Hydrogen in an interstitial position in c-BAs ([defect] = 1×10²⁰ cm⁻³, q = -1, ignoring scattering from mobile carriers) was studied in r2SCAN + T-matrix and Boltzmann transport (remark: this method missed its lab check on dopants that give free carriers), where its reduction of the lattice thermal conductivity at 300 K equals 86 % and its added thermal resistivity at 300 K equals 4.4 m K/kW.
Within PBEsol (partly with r2SCAN force constants) + T-matrix and Boltzmann transport, iron in an interstitial position in cubic AlAs (defect conc. 1E20/cm³, zero charge, 2 unpaired e⁻) (remark: the same calculation in r2SCAN missed its lab check; leaves out scattering by the defect's spin or reorientation) is found to have a reduction of the lattice thermal conductivity at 300 K of 45 % and an added thermal resistivity at 300 K of 12 m K/kW.